DFT results

Within RPBE on r2SCAN geometries, Li on Zr's site in amorphous Ru50Zr50 (mean over sites) (remark: the same calculation in r2SCAN missed its lab check; a learned potential made the glass; some hops end in hardly any well; only 1 site gave a value; sites were chosen for an easy hop of the host's atom) is found to have a relative activation energy for vacancy hopping vs Zr (barrier difference less binding) of -0.14 eV.

Si substituting for Zr in amorphous Ni₅₀Zr₅₀ (mean over sites) was studied in PBEsol on r2SCAN geometries (remark: the same calculation in r2SCAN missed its lab check; a learned potential made the glass; some hops differ from the host atom's; only 1 site gave a value; sites were chosen for an easy hop of the host's atom), where its relative activation energy for vacancy hopping vs Zr (barrier difference less binding) equals 0.32 eV.